{"compound": "perovskite VSrO3", "method": "r2SCAN", "largest atomic moment [μB]": 0.82, "magnetisation [T]": 0.21, "size of the spin polarisation at Fermi level [%]": 99, "lead of parallel spins over the best other order [meV per magnetic atom]": 4}